* cubic KF(100) deposited on tetragonal KN3(001): r2SCAN+rVV10 with HSE06 band edges VBM of KF relative to KN3 -1.16 eV, CBM of KF relative to KN3 1.72 eV
* I41/amd LuVO4(100) on P63/mmc InSe(0001): r2SCAN+rVV10 with HSE06 band edges VBM of LuVO4 relative to InSe -3.15 eV, CBM of LuVO4 relative to InSe 0.150 eV